Compound; Space group; Functional; Result
Ba3Lu2O5F2; I4/mmm; DFT (r2SCAN); "E_hull 1 meV per atom; cohesive energy 6.17 eV per atom; ρ_calc 7.01 g/cm^3"
LiY2Os; Fm-3m; DFT (r2SCAN); "unscreened plasma energy of the conduction electrons 4.36 eV; lowest plasmon energy 10.29 eV; total solar absorptance of an opaque surface 48 %; visible light transmittance of a 10 nm film 29 %; absorptive part ε2 of the interband dielectric function averaged from 800 to 2500 nm 22"